DFT results

When Ti2Ni2SnSb (I-42d) is calculated with r2SCAN meta-GGA, the reflectivity at 450 nm is 52 %, the reflectivity at 550 nm is 51 %, the reflectivity at 633 nm is 50 % and the reflectivity at 650 nm is 50 %. We ran r2SCAN meta-GGA on LaNiIn3 (I4mm) and found that its reflectivity at 450 nm is 50 %, its reflectivity at 550 nm is 52 %, its reflectivity at 633 nm is 52 % and its reflectivity at 650 nm is 51 %. We ran r2SCAN meta-GGA on Au₅Sb (Cmmm, #65) and found that its reflectivity at 450 nm is 62 %, its reflectivity at 550 nm is 72 %, its reflectivity at 633 nm is 72 % and its reflectivity at 650 nm is 72 %. When Fe₂IrSi (Immm, #71) is calculated with r2SCAN meta-GGA, the reflectivity at 450 nm is 49 %, the reflectivity at 550 nm is 50 %, the reflectivity at 633 nm is 53 % and the reflectivity at 650 nm is 53 %.